Relaxed structures from a DFT study of Se on Ge's site at the perfect screw dislocation in Ge (Fd-3m)

They can include metastable forms and reference structures, such as a clean host or a free molecule. Learned potentials proposed many of the starting structures, and made any amorphous part.

The defect in the dipole's cell (Ge575Se, charge +1, net moment 1 μB), relaxed in r2SCAN:
576
Lattice="21.2816 -19.7002 2.0054 20.7081 19.7002 -2.014 0 0 16.0607" pbc="T T T"
Ge 30.167 10.255 -0.991
Ge 27.834 9.481 -0.76
Ge 13.866 6.902 -0.659
Ge 13.87 9.36 -0.727
Ge 16.187 10.201 -0.585
Ge 23.173 10.285 -0.56
Ge 16.188 12.661 -0.557
Ge 25.486 13.591 -0.603
Ge 18.552 6.136 -0.486
Ge 25.517 6.194 -0.547
Ge 20.866 6.982 -0.472
Ge 20.856 9.441 -0.52
Ge 23.167 12.747 -0.514
Ge 18.503 13.502 -0.477
Ge 18.585 3.679 -0.338
Ge 18.482 15.96 -0.346
Ge 20.787 16.818 -0.321
Ge 20.725 19.274 -0.068
Ge 14.19 -0.475 0.049
Ge 16.448 0.378 -0.032
Ge 40.825 0.399 -0.014
Ge 5.841 0.473 0.082
Ge 30.087 0.548 0.343
Ge 36.248 3.643 0.278
Ge 25.753 -3.665 0.412
Ge 14.115 -2.939 0.373
Se 33.962 2.599 0.416
Ge 5.717 2.921 0.369
Ge 28.073 -2.82 0.558
Ge 8.05 3.671 0.627
Ge 11.825 -6.295 0.749
Ge 11.836 -3.876 0.669
Ge 8.047 6.15 0.73
Ge 30.459 -6.971 0.869
Ge 31.337 6.985 0.918
Ge 10.359 9.42 1.008
Ge 31.351 9.445 0.964
Ge 9.471 -6.984 1.09
Ge 10.361 6.952 1.089
Ge 32.773 -6.17 1.221
Ge 28.984 6.285 1.245
Ge 12.695 10.193 1.232
Ge 32.767 -3.689 1.325
Ge 26.673 10.292 1.297
Ge 7.065 -2.774 1.439
Ge 12.754 2.797 1.404
Ge 28.958 3.867 1.353
Ge 15.05 6.105 1.398
Ge 17.362 9.398 1.439
Ge 24.347 9.471 1.43
Ge 26.673 12.76 1.352
Ge 15.009 13.484 1.432
Ge 22.038 6.166 1.544
Ge 17.37 6.94 1.494
Ge 24.352 7.012 1.47
Ge 19.679 10.241 1.485
Ge 19.67 12.699 1.525
Ge 21.983 13.544 1.518
Ge 4.751 -3.641 1.561
Ge 35.101 -2.948 1.557
Ge 26.685 2.916 1.609
Ge 15.071 3.644 1.552
Ge 10.756 -0.568 1.672
Ge 19.758 2.854 1.705
Ge 22.062 3.706 1.686
Ge 21.954 16.001 1.657
Ge 35.001 -0.493 1.868
Ge 26.633 0.453 1.922
Ge 17.54 -0.455 2.037
Ge 24.374 -0.402 2
Ge 2.297 0.438 1.98
Ge 12.972 0.369 1.964
Ge 19.841 0.401 1.985
Ge 37.319 0.361 1.958
Ge 6.977 -0.339 2.112
Ge 20.052 -16.847 2.257
Ge 22.355 -15.985 2.288
Ge 22.235 -3.702 2.304
Ge 17.595 -2.912 2.278
Ge 24.541 -2.848 2.349
Ge 37.249 2.805 2.333
Ge 22.324 -13.527 2.428
Ge 19.952 -7.004 2.438
Ge 22.268 -6.16 2.449
Ge 15.287 -3.755 2.383
Ge 4.548 3.741 2.383
Ge 17.661 -12.776 2.473
Ge 24.639 -12.685 2.507
Ge 17.643 -10.308 2.526
Ge 24.634 -10.225 2.543
Ge 19.965 -9.466 2.481
Ge 15.301 -6.212 2.523
Ge 15.318 -13.593 2.56
Ge 26.954 -6.923 2.62
Ge 10.626 -2.893 2.615
Ge 12.98 -9.493 2.74
Ge 26.951 -9.381 2.684
Ge 12.987 -7.043 2.744
Ge 29.304 -3.653 2.695
Ge 29.291 -6.127 2.814
Ge 9.203 3.007 2.761
Ge 32.312 3.823 2.905
Ge 32.491 6.232 2.908
Ge 9.106 0.597 3.045
Ge 30.084 0.627 2.986
Ge 30.166 10.277 3.035
Ge 33.978 -7.052 3.228
Ge 8.297 -6.127 3.169
Ge 11.55 6.113 3.169
Ge 8.316 -3.653 3.283
Ge 30.059 3.039 3.349
Ge 11.555 3.642 3.314
Ge 27.829 7.031 3.312
Ge 13.863 9.398 3.294
Ge 27.836 9.49 3.289
Ge 31.612 -2.887 3.354
Ge 13.873 6.932 3.362
Ge 16.189 10.213 3.427
Ge 25.484 13.578 3.399
Ge 18.546 6.126 3.526
Ge 25.512 6.201 3.478
Ge 20.861 6.974 3.539
Ge 20.854 9.432 3.491
Ge 23.17 10.276 3.452
Ge 16.181 12.673 3.453
Ge 23.166 12.736 3.496
Ge 18.497 13.513 3.537
Ge 36.282 -3.754 3.571
Ge 3.548 -2.839 3.628
Ge 16.263 2.816 3.619
Ge 25.524 3.743 3.615
Ge 38.592 -2.917 3.679
Ge 23.224 2.89 3.719
Ge 18.575 3.667 3.673
Ge 18.474 15.972 3.67
Ge 20.78 16.823 3.698
Ge 38.544 -0.46 3.92
Ge 27.957 -0.34 3.883
Ge 3.384 -0.395 3.978
Ge 21.003 -0.424 4.024
Ge 16.31 0.37 3.99
Ge 23.285 0.436 3.996
Ge 33.941 0.388 3.978
Ge 40.844 0.399 3.974
Ge 20.701 19.277 3.974
Ge 13.991 -0.491 4.099
Ge 5.641 0.458 4.062
Ge 23.527 -16.81 4.268
Ge 18.861 -16.029 4.293
Ge 18.763 -3.733 4.303
Ge 21.069 -2.879 4.28
Ge 31.74 -0.567 4.313
Ge 21.153 -12.722 4.446
Ge 18.789 -6.191 4.439
Ge 25.738 -3.644 4.425
Ge 14.113 -2.939 4.388
Ge 5.716 2.921 4.386
Ge 36.044 3.654 4.396
Ge 18.835 -13.57 4.459
Ge 25.809 -13.503 4.518
Ge 21.14 -10.261 4.492
Ge 23.46 -9.419 4.534
Ge 16.475 -7.029 4.518
Ge 23.451 -6.957 4.483
Ge 28.054 -2.777 4.544
Ge 14.146 -12.785 4.645
Ge 16.477 -9.489 4.552
Ge 25.771 -6.111 4.581
Ge 11.78 -3.686 4.645
Ge 33.725 2.812 4.561
Ge 28.13 -12.688 4.693
Ge 14.161 -10.327 4.694
Ge 28.129 -10.231 4.708
Ge 7.994 3.859 4.682
Ge 11.779 -6.165 4.752
Ge 8.002 6.278 4.761
Ge 30.464 -6.987 4.89
Ge 30.457 -9.448 4.963
Ge 31.31 7.029 4.97
Ge 10.364 9.427 5.024
Ge 31.334 9.478 5.008
Ge 9.463 -6.959 5.118
Ge 10.357 6.966 5.098
Ge 32.819 -6.296 5.221
Ge 32.826 -3.875 5.295
Ge 29.008 6.177 5.286
Ge 12.692 10.209 5.277
Ge 26.652 10.321 5.315
Ge 7.077 -2.817 5.42
Ge 28.938 3.702 5.448
Ge 15.05 6.089 5.41
Ge 17.364 9.394 5.448
Ge 24.339 9.473 5.449
Ge 26.655 12.776 5.374
Ge 12.767 2.759 5.452
Ge 17.371 6.933 5.508
Ge 24.34 7.014 5.49
Ge 19.683 10.238 5.497
Ge 19.676 12.698 5.532
Ge 15.014 13.482 5.455
Ge 21.993 13.546 5.528
Ge 4.759 -3.663 5.561
Ge 35.105 -2.934 5.576
Ge 15.083 3.622 5.571
Ge 22.028 6.17 5.56
Ge 9.076 0.55 5.685
Ge 19.749 2.856 5.719
Ge 26.64 2.921 5.659
Ge 22.052 3.712 5.702
Ge 21.968 16.006 5.663
Ge 35.184 -0.466 5.883
Ge 26.815 0.472 5.911
Ge 17.536 -0.458 6.003
Ge 6.861 -0.389 5.975
Ge 24.502 -0.394 6.012
Ge 2.293 0.435 6.047
Ge 19.818 0.401 5.973
Ge 37.444 0.375 5.982
Ge 12.857 0.324 6.129
Ge 20.043 -16.849 6.266
Ge 22.351 -15.995 6.294
Ge 22.243 -3.692 6.324
Ge 17.587 -2.912 6.284
Ge 37.271 2.819 6.322
Ge 22.328 -13.536 6.441
Ge 15.283 -3.76 6.401
Ge 24.554 -2.84 6.377
Ge 4.542 3.739 6.393
Ge 17.659 -12.753 6.491
Ge 24.643 -12.693 6.522
Ge 17.65 -10.294 6.544
Ge 19.969 -9.454 6.5
Ge 19.959 -6.995 6.458
Ge 15.301 -6.217 6.53
Ge 22.275 -6.151 6.467
Ge 15.34 -13.589 6.6
Ge 24.632 -10.234 6.557
Ge 26.948 -6.953 6.627
Ge 9.206 2.873 6.626
Ge 12.972 -9.49 6.727
Ge 26.958 -9.419 6.691
Ge 12.979 -7.031 6.708
Ge 29.266 -3.663 6.677
Ge 32.483 3.648 6.719
Ge 29.271 -6.135 6.819
Ge 10.628 -3.021 6.779
Ge 31.718 -0.614 6.947
Ge 32.517 6.123 6.858
Ge 10.727 -0.612 7.062
Ge 30.154 10.284 7.067
Ge 8.276 -6.122 7.198
Ge 31.619 -3.026 7.22
Ge 11.529 6.107 7.176
Ge 33.975 -7.033 7.292
Ge 8.277 -3.654 7.334
Ge 11.514 3.634 7.297
Ge 27.813 7.048 7.289
Ge 13.871 9.36 7.301
Ge 27.825 9.497 7.281
Ge 30.179 2.886 7.409
Ge 13.867 6.902 7.37
Ge 16.19 10.198 7.438
Ge 25.486 13.591 7.43
Ge 18.553 6.137 7.545
Ge 25.506 6.2 7.492
Ge 20.856 9.441 7.511
Ge 23.173 10.285 7.473
Ge 16.193 12.655 7.46
Ge 23.167 12.747 7.517
Ge 18.506 13.501 7.548
Ge 36.281 -3.76 7.575
Ge 3.572 -2.843 7.632
Ge 16.283 2.825 7.648
Ge 20.867 6.981 7.561
Ge 38.586 -2.915 7.703
Ge 23.202 2.89 7.739
Ge 18.589 3.68 7.696
Ge 25.496 3.744 7.657
Ge 18.488 15.959 7.673
Ge 20.792 16.817 7.704
Ge 33.854 0.326 7.843
Ge 38.539 -0.461 7.976
Ge 3.529 -0.394 7.996
Ge 20.976 -0.424 8.015
Ge 27.843 -0.39 8.037
Ge 16.45 0.379 8
Ge 23.275 0.433 7.966
Ge 40.82 0.402 8.015
Ge 20.734 19.272 7.95
Ge 14.192 -0.474 8.081
Ge 5.845 0.47 8.109
Ge 23.516 -16.808 8.289
Ge 18.869 -16.021 8.307
Ge 18.754 -3.728 8.315
Ge 21.06 -2.878 8.292
Ge 30.059 0.553 8.319
Ge 25.747 -3.667 8.442
Ge 14.117 -2.938 8.404
Ge 5.72 2.919 8.395
Ge 36.07 3.626 8.396
Ge 18.842 -13.564 8.467
Ge 25.811 -13.503 8.541
Ge 21.156 -12.72 8.457
Ge 21.143 -10.262 8.504
Ge 23.46 -9.421 8.548
Ge 16.465 -7.029 8.535
Ge 23.45 -6.962 8.498
Ge 18.781 -6.187 8.454
Ge 33.757 2.754 8.547
Ge 14.142 -12.771 8.648
Ge 16.472 -9.489 8.568
Ge 25.77 -6.128 8.593
Ge 28.065 -2.819 8.587
Ge 14.144 -10.303 8.709
Ge 11.838 -3.873 8.701
Ge 8.051 3.67 8.654
Ge 28.124 -12.667 8.759
Ge 28.125 -10.214 8.753
Ge 11.825 -6.293 8.783
Ge 8.047 6.149 8.76
Ge 30.46 -6.975 8.897
Ge 31.345 6.973 8.941
Ge 30.462 -9.442 8.979
Ge 10.359 9.417 9.037
Ge 31.356 9.436 9.001
Ge 9.466 -6.963 9.137
Ge 10.361 6.95 9.119
Ge 32.775 -6.176 9.25
Ge 32.776 -3.698 9.347
Ge 28.99 6.283 9.27
Ge 12.696 10.189 9.262
Ge 26.669 10.297 9.339
Ge 12.753 2.798 9.435
Ge 28.982 3.865 9.364
Ge 15.05 6.106 9.428
Ge 26.671 12.764 9.389
Ge 7.067 -2.777 9.472
Ge 17.37 6.941 9.524
Ge 24.351 7.015 9.511
Ge 17.361 9.399 9.468
Ge 24.345 9.474 9.468
Ge 19.678 10.241 9.516
Ge 15.02 13.459 9.454
Ge 21.982 13.544 9.548
Ge 4.751 -3.641 9.592
Ge 35.112 -2.952 9.589
Ge 26.704 2.92 9.643
Ge 15.071 3.644 9.583
Ge 22.037 6.167 9.581
Ge 19.67 12.699 9.554
Ge 10.756 -0.567 9.704
Ge 19.756 2.856 9.746
Ge 22.06 3.708 9.734
Ge 21.953 16.001 9.686
Ge 35.001 -0.504 9.856
Ge 24.371 -0.4 10.032
Ge 2.304 0.437 10.005
Ge 12.973 0.369 9.995
Ge 19.842 0.402 10.019
Ge 37.315 0.367 9.986
Ge 26.629 0.456 9.954
Ge 17.541 -0.455 10.07
Ge 6.977 -0.341 10.143
Ge 20.044 -16.843 10.28
Ge 22.349 -15.984 10.313
Ge 22.234 -3.7 10.335
Ge 17.595 -2.912 10.31
Ge 37.272 2.817 10.336
Ge 15.288 -3.756 10.414
Ge 24.54 -2.846 10.38
Ge 4.553 3.741 10.408
Ge 22.323 -13.527 10.457
Ge 17.658 -12.764 10.5
Ge 24.638 -12.686 10.536
Ge 19.967 -9.461 10.512
Ge 19.954 -7.001 10.469
Ge 22.269 -6.158 10.479
Ge 15.337 -13.607 10.593
Ge 17.648 -10.303 10.556
Ge 24.634 -10.226 10.572
Ge 26.953 -6.925 10.649
Ge 15.301 -6.213 10.554
Ge 10.625 -2.892 10.647
Ge 26.95 -9.383 10.714
Ge 29.305 -3.659 10.719
Ge 32.543 3.636 10.699
Ge 12.983 -9.496 10.771
Ge 12.988 -7.045 10.775
Ge 29.292 -6.132 10.841
Ge 9.201 3.007 10.79
Ge 32.548 6.104 10.861
Ge 30.089 0.597 10.955
Ge 9.105 0.597 11.077
Ge 30.179 10.251 11.075
Ge 8.295 -6.123 11.214
Ge 11.548 6.113 11.199
Ge 33.981 -7.058 11.256
Ge 8.315 -3.649 11.324
Ge 30.2 3.001 11.279
Ge 11.553 3.642 11.345
Ge 27.846 7.019 11.345
Ge 13.863 9.396 11.326
Ge 27.843 9.48 11.321
Ge 31.619 -2.905 11.374
Ge 13.871 6.931 11.393
Ge 25.48 13.58 11.434
Ge 25.525 6.199 11.513
Ge 20.85 9.435 11.523
Ge 16.189 10.209 11.46
Ge 23.167 10.279 11.486
Ge 16.183 12.666 11.485
Ge 23.163 12.738 11.53
Ge 36.304 -3.791 11.574
Ge 18.543 6.129 11.558
Ge 20.858 6.976 11.573
Ge 18.497 13.509 11.569
Ge 38.604 -2.927 11.701
Ge 3.547 -2.838 11.659
Ge 16.259 2.816 11.652
Ge 18.569 3.669 11.707
Ge 25.559 3.741 11.656
Ge 18.477 15.969 11.699
Ge 20.781 16.822 11.729
Ge 23.247 2.892 11.759
Ge 38.57 -0.469 11.92
Ge 27.968 -0.345 11.901
Ge 3.384 -0.394 12.007
Ge 33.976 0.339 11.986
Ge 16.308 0.37 12.021
Ge 23.291 0.437 12.032
Ge 40.863 0.395 11.994
Ge 20.705 19.275 12.002
Ge 13.989 -0.492 12.13
Ge 21.007 -0.422 12.058
Ge 5.641 0.459 12.093
Ge 23.534 -16.809 12.287
Ge 18.875 -16.027 12.324
Ge 18.764 -3.732 12.334
Ge 21.071 -2.878 12.311
Ge 31.752 -0.578 12.297
Ge 14.112 -2.94 12.419
Ge 5.715 2.921 12.415
Ge 36.093 3.649 12.405
Ge 18.839 -13.568 12.481
Ge 25.81 -13.503 12.546
Ge 21.155 -12.719 12.475
Ge 21.143 -10.259 12.521
Ge 16.476 -7.029 12.548
Ge 23.453 -6.955 12.513
Ge 18.79 -6.19 12.47
Ge 25.742 -3.643 12.453
Ge 16.48 -9.489 12.58
Ge 23.462 -9.417 12.564
Ge 25.773 -6.11 12.61
Ge 28.059 -2.78 12.568
Ge 33.796 2.762 12.565
Ge 14.165 -12.787 12.651
Ge 28.13 -12.688 12.723
Ge 14.165 -10.331 12.725
Ge 28.129 -10.231 12.737
Ge 11.779 -3.689 12.676
Ge 7.993 3.859 12.712
Ge 11.78 -6.168 12.782
Ge 8.001 6.278 12.791
Ge 30.464 -6.99 12.918
Ge 30.458 -9.451 12.993
Ge 31.372 6.914 12.963
Ge 31.366 9.397 13.021
Ge 10.356 6.966 13.129
Ge 10.363 9.427 13.055
Ge 9.469 -6.975 13.155
Ge 32.819 -6.305 13.251
Ge 32.829 -3.885 13.32
Ge 29.045 6.148 13.304
Ge 12.691 10.208 13.309
Ge 26.655 10.315 13.343
Ge 29.084 3.67 13.437
Ge 15.048 6.089 13.442
Ge 26.656 12.772 13.404
Ge 7.073 -2.812 13.454
Ge 12.762 2.759 13.483
Ge 17.367 6.935 13.541
Ge 24.345 7.012 13.518
Ge 17.361 9.396 13.484
Ge 24.341 9.472 13.478
Ge 19.679 10.239 13.53
Ge 15.016 13.47 13.491
Ge 4.756 -3.66 13.595
Ge 35.134 -3.01 13.583
Ge 15.077 3.622 13.603
Ge 22.031 6.17 13.59
Ge 19.674 12.7 13.567
Ge 21.989 13.548 13.561
Ge 9.074 0.55 13.718
Ge 19.75 2.856 13.748
Ge 26.737 2.916 13.674
Ge 22.056 3.712 13.729
Ge 21.964 16.008 13.698
Ge 35.258 -0.563 13.827
Ge 26.845 0.467 13.94
Ge 17.535 -0.458 14.033
Ge 6.858 -0.385 14.008
Ge 24.52 -0.39 14.044
Ge 37.489 0.343 13.99
Ge 19.818 0.401 14.004
Ge 2.295 0.435 14.078
Ge 12.854 0.324 14.159
Ge 20.08 -16.85 14.275
Ge 22.376 -15.992 14.318
Ge 17.587 -2.913 14.315
Ge 37.362 2.795 14.277
Ge 15.282 -3.762 14.432
Ge 22.248 -3.689 14.354
Ge 24.561 -2.837 14.407
Ge 4.545 3.74 14.425
Ge 22.333 -13.533 14.469
Ge 17.667 -12.753 14.516
Ge 19.972 -9.453 14.53
Ge 19.961 -6.993 14.488
Ge 22.278 -6.149 14.497
Ge 15.349 -13.593 14.615
Ge 24.647 -12.689 14.552
Ge 17.653 -10.293 14.573
Ge 24.635 -10.23 14.586
Ge 15.3 -6.22 14.56
Ge 26.962 -9.415 14.722
Ge 12.977 -7.036 14.738
Ge 26.952 -6.948 14.657
Ge 29.274 -3.655 14.703
Ge 9.202 2.874 14.658
Ge 32.539 3.577 14.714
Ge 12.978 -9.497 14.752
Ge 29.278 -6.13 14.848
Ge 10.627 -3.022 14.809
Ge 31.7 -0.593 14.933
Ge 32.557 6.084 14.927
Ge 10.726 -0.613 15.092
Ge 8.276 -6.125 15.226
Ge 31.635 -3.016 15.246
Ge 11.528 6.107 15.207
Ge 33.973 -7.035 15.325
Ge 11.512 3.634 15.329
Ge 27.83 7.03 15.304
Ge 8.276 -3.656 15.364
Ge 30.222 2.869 15.504
Ge 36.287 -3.774 15.614
Ge 38.589 -2.924 15.736
Ge 3.568 -2.841 15.665
Ge 16.28 2.824 15.676
Ge 25.529 3.737 15.658
Ge 33.944 0.128 15.777
Ge 23.223 2.889 15.753
Ge 38.547 -0.471 16.01
Ge 3.524 -0.393 16.031
Ge 20.98 -0.424 16.043
Ge 23.282 0.433 15.992
Ge 27.868 -0.39 16.075
Ge 23.521 -16.807 16.321
Ge 18.932 -16.018 16.321
Ge 18.756 -3.727 16.345
Ge 21.062 -2.878 16.321
Ge 18.848 -13.563 16.492
Ge 21.162 -12.718 16.487
Ge 21.146 -10.26 16.534
Ge 23.452 -6.961 16.528
Ge 18.782 -6.187 16.484
Ge 25.812 -13.502 16.572
Ge 16.476 -9.489 16.597
Ge 23.463 -9.419 16.578
Ge 16.466 -7.029 16.565
Ge 25.773 -6.126 16.623
Ge 14.155 -12.764 16.661
Ge 14.146 -10.296 16.74
Ge 28.124 -12.665 16.79
Ge 28.125 -10.211 16.784
Ge 30.462 -9.439 17.01
